Computed values

crystal & symmetry & system & theory & remark & result \\
\hline
H-covered Si0.5Ge0.5(100) surface (2×1, 1 H on each dimer atom) & - & etch step (*Si)Ge(OH)3 + H2O(g) + H2O(g) → *SiH + Ge(OH)4(g) + H2O(g) (H2O breaking the last Ge-Si back bond, with a second H2O as the proton's relay; once the site has reacted with 2 H2O), Ge center with bond distances of 1.78, 1.79 and 1.80 Å to O and 2.39 Å to Si before reaction, 2.39 Å bond cleaved, 1.22 nm² simulation cell & rev-vdW-DF2//r2SCAN+rVV10 & not checked against measurements; one random arrangement of the alloy & pre-reaction coadsorption energy of the two molecules (negative values indicate binding) -1.06 eV \\
Ti & P63/mmc & vacancy-assisted osmium migration, substituting for Ti, as a complex with a vacant Ti site & PBEsol on r2SCAN geometries & not checked against measurements; a lower path may be missing & in-plane migration barrier, (001) plane 0.93 eV; upper-bound activation energy for migration in three dimensions 1.08 eV; highest transition-state energy among the impurity hops, referenced to the ground-state impurity–vacancy complex 0.93 eV \\
amorphous InGaZnO4 with a surface OH density of 6.9 nm⁻² & - & band of the antisymmetric C-H stretch of CH3 bonded to C (6 modes per cell) at the reacting site before the step O-SiH2(NHtBu)* + H2O → O-SiH2(OH)* + tBuNH2 (earlier: SiH2(NHtBu)2 binds at O-H and loses NHtBu as tBuNH2), cell covering 1.2 square nanometres & rev-vdW-DF2 & not checked against measurements; one small patch, and a learned potential made the glass & IR intensity per cell with the field normal to the surface 81 km/mol \\
InGaZnO4 (space group R3m) doped with 1.4×10²¹ cm⁻³ Pb on 11.1% of the In sites & - & Ga and Zn on separate crystal planes, periodically arranged neutral dopants, cell fixed to the undoped r2SCAN one, spin-orbit interaction omitted & TASK on r2SCAN geometries & not checked against measurements & calculated band center of the majority-spin Pb s states within the gap relative to E_VBM 1.51 eV; calculated onset of the majority-spin Pb s-derived gap state above the VBM 1.26 eV; calculated upper band edge of the in-gap Pb s level (majority spin) above the VB edge 1.57 eV; occupation of the Pb s level in the gap, majority spin 100 %; Pb character of the majority-spin Pb s level in the band gap 36 % \\